MACE-MPA-0 (machine-learned potential) gives Y2BiO2 (I4/mmm, No. 139) a volume of 20.5 Å3/atom.

DFT-PBEsol predicts that Rb2CdSnTe4 (I-42m) has a volume of 35.2 Å3/atom.

DFT-PBEsol gives Fe3AlSn2 (P6/mmm, No. 191) a K0 of 132 GPa.

DFT-HSE06 predicts that NbNi7 (P-6m2, No. 187) has a lowest zone-center optical phonon frequency (negative if imaginary) of 110.2 1/cm.

RPA@r2SCAN gives Ag2CeN2 (P-3m1, No. 164) a formation energy of -0.24 eV per atom.

r2SCAN+D3(BJ) predicts that Ba3SrMg4 (P4/mmm, No. 123) (remark: doubtful: it includes the strain energy of another functional's geometry) has a formation energy of -0.04 eV per atom.

DFT-r2SCAN gives Nb8Co4SnSb3 (Cm, No. 8) a formation energy of -0.08 eV per atom.

DFT-HSE06 predicts that beta-zirconium monosilicide (-1% axial strain in the [001] direction) has a DOS near EF (about ±0.2 eV) of 0.219 states/eV per atom, an average electron speed at the Fermi level of 5.757 10⁵ m/s, a strain energy of 1.084 meV/atom and a uniaxial normal stress (compression negative) of -1.988 GPa.

DFT-r2SCAN predicts that Ta2WMo6 (C2/m, No. 12) has a shortest bond length from Mo to its first coordination sphere of 2.730 Å and a longest Mo–neighbour distance in the first coordination sphere of 2.779 Å.

r2SCAN+SOC predicts that Na2Zn2GeSn (P-6m2, No. 187) has a calculated energy gap of 0.00 eV.

r2SCAN+rVV10 gives Al2CuInO5 (P3m1, No. 156) a R at 589 nm of 14.09 %, a refractive index at a wavelength of 589 nm of 2.046, a k (589 nm) of 0.498, a refractive index at a wavelength of 193 nm of 2.027 and a k (193 nm) of 0.415.

PET-OMat-S (machine-learned potential) predicts that CaLaAuSSe2 (Cmcm, No. 63) (P = 6 GPa) has a volume of 22.8 Å3/atom.